An Al substitutional on Zn in Au-Zn compound Au$_{7}$Zn [Fm-3m, No. 225] (1 in 4) was studied in HSE, where its density of states within about 0.4 eV of the Fermi level equals 0.256 states/eV per atom.

An In substitutional on Co in CsCl-type cobalt monosilicide [Pm-3m, No. 221] (3.12% In) was studied in GGA-PBEsol, where its density of states within about 0.4 eV of the Fermi level equals 0.715 states/eV per atom, its spin polarisation near the Fermi level equals -27.98 % and its largest spin moment on one atom equals 0.512 μB.

Within r²SCAN, neutral I on the Br site (5-fold site) in Rb$_{2}$MoBr$_{5}$I [I4mm, No. 107] (36-atom cell) is found to have a density of states within about 0.4 eV of the Fermi level of 0.313 states/eV per atom, a spin polarisation near the Fermi level of 95.29 %, a net spin moment of the cell of 8 μB and a largest spin moment on one atom of 1.652 μB.

CuTe$_{2}$Se$_{2}$ [P-1, No. 2] was studied in DFT-LDA, where its density of states within about 0.4 eV of the Fermi level equals 0.419 states/eV per atom.

A neutral Ti-on-Ge antisite (next to 5 Ge, 2 Mo and 3 Ti) in TiMo2Ge6 [C222] (36-atom cell) was studied in optB88-vdW, where its density of states within about 0.4 eV of the Fermi level equals 0.418 states/eV per atom.

the La-Pt-Pd-Sn compound La$_{2}$Pt$_{3}$PdSn$_{2}$ [P3m1, No. 156] was studied in r²SCAN, where its density of states within about 0.4 eV of the Fermi level equals 0.565 states/eV per atom.

Within AM05, the La-Rh-Ga compound LaRhGa [P6$_{3}$/mmc, No. 194] is found to have a density of states within about 0.4 eV of the Fermi level of 0.763 states/eV per atom.

Within GGA-PBEsol, a neutral missing Al atom in Fe-Al compound Fe$_{5}$Al$_{2}$ [R-3m, No. 166] (28-atom cell) is found to have a density of states within about 0.4 eV of the Fermi level of 0.768 states/eV per atom, a spin polarisation near the Fermi level of -17.06 %, a net spin moment of the cell of 41.83 μB and a largest spin moment on one atom of 2.475 μB.